SnBr(g) + e⁻ → Sn⁻(g) + Br(g)
functional: B2GP-PLYP-D3(BJ)//ωB97X-D3(BJ)
remark: not checked against measurements
0 K thermochemical threshold energy: 2.26 eV

pristine (101) face of TiO2 in the anatase structure, ordered monolayer of the sulfonic acid C18H38O3S (R-SO3H → RSO3* + H*, R = octadecyl, H* on a surface anion), 2.58 molecules per nm², 1 per cell
functional: rev-vdW-DF2
remark: this kind of calculation missed its lab check; such tilts were far too large
chain tilt angle from the surface normal: 63 °

RbAu4In2 (I4/mcm, tetragonal), r2SCAN structure
functional: LAK + Boltzmann transport with a constant mean free path
remark: the same calculation in r2SCAN missed its lab check; the mean Hall coefficient's sign depends on the scattering that is assumed; so anisotropic that a polycrystal's value can lie far from the mean
weak-field ordinary Hall coefficient at 295 K with the magnetic field along the a axis: -6.70 ×10⁻¹⁰ m³/C
low-field ordinary RH (295 K, H ∥ c): 0.928 ×10⁻¹⁰ m³/C
direction-averaged ordinary low-field Hall coefficient RH at 295 K (negative for electrons): -4.16 ×10⁻¹⁰ m³/C

Cu (Fm-3m), B-P pair (interstitial B and P on Cu's site), 108-site supercell, 3.40 Å apart, sharing 3 host neighbours, B beside 6 Cu
functional: RPBE on rescaled r2SCAN geometries
remark: not checked against measurements; the lone B has another site of nearly the same energy
pair binding energy (positive when binding is favorable): -0.053 eV

the reaction Si(CH3)(OC(CH3)(CHC(CH3)(O)))* → SiOC(CH3)(CHC(CH3)(O))* + CH3* on Ru(0001)
functional: harmonic transition-state theory on r2SCAN+rVV10//rev-vdW-DF2
remark: the same calculation in rev-vdW-DF2 missed its lab check on barriers
decadic logarithm of the forward rate coefficient in s⁻¹ at 200 °C: -2.1
decadic logarithm of the forward rate coefficient in s⁻¹ at 300 °C: 0.5
decadic logarithm of the forward rate coefficient in s⁻¹ at 400 °C: 2.3
log10 of the reverse rate constant in s⁻¹ at 300 °C, per site at unit coverages: 3.2

amorphous GaZnO_x (Ga/Zn = 1/5), H atom (neighbours Zn at 1.70 Å (which has 3 O), Zn at 1.76 Å (3 O); nearest O at 2.80 and 2.83 Å) at interstitial H (charge -1; as H on metal; nearest metals Zn at 1.7 Å, Zn at 1.8 Å, Zn at 2.6 Å, Zn at 3.3 Å and Zn at 3.3 Å)
functional: LAK on r2SCAN geometries
remark: such values missed their lab check, which had only other elements; a learned potential made the glass; usually not the lowest form at this charge
²H quadrupolar coupling constant (C_Q): 0.068 MHz
asymmetry parameter η of the electric field gradient tensor: 0.10

hcp elemental lead
functional: DFT-PBEsol
remark: not checked against measurements; the phonons aren't converged; the lattice has imaginary phonons at 295 K in one or more functionals
ρλ along the a axis at constant λ: 8.71 ×10⁻¹⁶ Ω m²
(ρ₀λ)_c, constant mean free path: 7.62 ×10⁻¹⁶ Ω m²
directionally averaged resistivity–mean free path product, constant-λ approximation: 8.31 ×10⁻¹⁶ Ω m²

Pt5CdP (P4/mmm), r2SCAN structure
functional: LAK + Boltzmann transport with a constant mean free path
remark: not checked against measurements
orbital MR (B ⊥ I, Bλ = 100 T nm, three-axis average): 1.6 %
orbital MR (B ⊥ I, Bλ = 1000 T nm, three-axis average): 35 %
longitudinal orbital MR ratio [ρ(B) − ρ(0)]/ρ(0) at Bℓ = 100 T nm, three-axis mean: 0.54 %
longitudinal orbital MR ratio [ρ(B) − ρ(0)]/ρ(0) at Bℓ = 1000 T nm, three-axis mean: 13 %